Calculated properties

1. tetragonal Hf2NbAg (P4/mmm, No. 123): OFR2 (remark: doubtful: it includes the strain energy of another functional's geometry) E_form -0.01 eV per atom
2. Ca2NiWO6 (P21/c), Pt substituting for Ni, 1 in 4: HSE06 cell parameter a 5.486 Å, lattice parameter b 5.644 Å, unit cell dimension c 9.411 Å, average nearest-neighbor distance at the 6-coordinate dopant site 2.209 Å, relative change in mean atomic volume 2.551 %
3. cubic KRbReBr6 (F-43m, No. 216): r²SCAN+SOC (remark: not the ground state; doubtful: it includes the strain energy of another functional's geometry) ΔE_mix vs. Fm-3m Rb2ReBr6 and Fm-3m K2ReBr6 0.559 meV atom⁻¹
4. Fe2Rh6B (Fm-3m), C substituting for B, 1 in 4: r2SCAN electronic density of states near the Fermi level (within about 0.4 eV) 0.668 states/eV per atom, spin polarization near the Fermi level 17.04 %, largest atomic spin magnetic moment 3.580 μ_B
5. monoclinic Mg2HgSe3 (Cc, No. 9): PBEsol+D3 computed widest DOS gap near the Fermi level E_F 1.363 eV, computed energy separation between the highest filled and lowest empty states 1.363 eV
6. orthorhombic Ba2WO5 (Pnma, No. 62), substitutional tin impurity at the tungsten site, 1 in 4: BEEF-vdW (remark: doubtful: it includes the strain energy of another functional's geometry) ΔE_sub 6.72 eV
7. triclinic RbAuS2O8 (P-1, No. 2), neutral vacancy on the oxygen sublattice (site 2 of 4), 36-atom cell: HSE06 computed widest DOS gap near the Fermi level E_F 3.433 eV, computed energy separation between the highest filled and lowest empty states 3.433 eV
8. rhombohedral Ta3W5 (R32, No. 155): PET-OMAD-S (machine-learned potential) E_form 0.02 eV per atom